Simulation summary

## NaSr2Cd6 (I41/amd)
r2SCAN meta-GGA results
formation energy per atom: -0.3 eV/atom

## scandium dioxide (P4_2/mnm, No. 136)
DFT (PBE) results
formation energy per atom: -2.5 eV/atom

## Sc(OH)2Br (P-1, No. 2)
r2SCAN+rVV10 results
formation energy per atom: -2.1 eV/atom

## Hf3OsC2 (P-3m1, No. 164)
r2SCAN meta-GGA results
formation energy per atom: -0.7 eV/atom

## SmFeN2 (Cmcm)
r2SCAN meta-GGA results
formation energy per atom: -1.0 eV/atom

## ScAsO3 (R3m, No. 160)
r2SCAN meta-GGA results
formation energy per atom: -2.5 eV/atom

## CaRhIn (Pnma, No. 62)
DFT (PBE) results
formation energy per atom: -0.5 eV/atom

## Mn2Ir4AlGe (P4/mmm, No. 123)
r2SCAN meta-GGA results
formation energy per atom: -0.6 eV/atom

## lithium borocarbide (P6_3/mmc, No. 194)
HSE06 hybrid DFT results
formation energy per atom: -0.4 eV/atom

## Cs6V2Br5F7 (P4mm, No. 99)
r2SCAN+U results
formation energy per atom: -2.6 eV/atom

## Na6Ni5Mn6O21(O2) (P1, No. 1)
r2SCAN+U results
formation energy per atom: -1.6 eV/atom

## ZnTh2TiP2N8 (C2, No. 5)
DFT (PBEsol) results
formation energy per atom: -1.2 eV/atom

## Li7Ni2Rh5B4 (Cmmm, No. 65)
r2SCAN meta-GGA results
formation energy per atom: -0.4 eV/atom

## TlMoO4 (I4_1/a, No. 88), NSP calculation
r2SCAN meta-GGA results
formation energy per atom: -1.7 eV/atom

## Li2Ca4Si2O (I4/mmm)
r2SCAN meta-GGA results
formation energy per atom: -1.1 eV/atom

## NaLaVO4 (I4mm, No. 107)
r2SCAN+U results
formation energy per atom: -2.9 eV/atom